{"formula": "K2Ba3Hf2O5ClF5", "sg": "P4/nmm", "case": "(001)-oriented surface", "xc": "band alignment (HSE06, as a correction to r2SCAN+rVV10)", "HSE06 limiting barrier height for carriers from CdTe [eV]": 0.83, "E_v(CdTe) − E_v (HSE06, lowest-energy facet) [eV]": 2.31, "electron injection barrier from CdTe at the most stable face (HSE06) [eV]": 0.83}
{"formula": "Cd4MnTeSe4", "sg": "I-4", "case": "(210) surface", "xc": "band alignment (HSE06, as a correction to r2SCAN+rVV10)", "HSE06 limiting barrier height for carriers from CdTe [eV]": -0.29, "E_v(CdTe) − E_v (HSE06, lowest-energy facet) [eV]": 0.20, "electron injection barrier from CdTe at the most stable face (HSE06) [eV]": -0.29}